First-principles data

| Formula | Symmetry | Method | Computed bandgap energy [eV] |
|---|---|---|---|
| ordered MgAsS2Br0.5Cl0.5 | Cm | B3LYP+SOC | 2.5 |